an adlayer of atomic O on Mo/Si-terminated tetragonal MoSi2(110), 1.25 nm² cell by harmonic free energies on r2SCAN+rVV10//rev-vdW-DF2 (remark: not checked against measurements; rough, and ignores reactions; a lower bound, as no denser layer was counted) → equilibrium coverage at 200 °C and 10 Pa O2 16.8 per nm², equilibrium coverage at 300 °C and 10 Pa O2 16.8 per nm², equilibrium coverage at 400 °C and 10 Pa O2 16.8 per nm²
layer of Br adatoms on C54-TiSi2(131) with Si/Ti termination (lattice constants a < b < c), 1.11 nm² cell by harmonic free energies on rev-vdW-DF2 (remark: not checked against measurements; rough, and ignores reactions) → equilibrium coverage at 200 °C and 10 Pa Br2 8.1 per nm², equilibrium coverage at 300 °C and 10 Pa Br2 8.1 per nm², equilibrium coverage at 400 °C and 10 Pa Br2 8.1 per nm²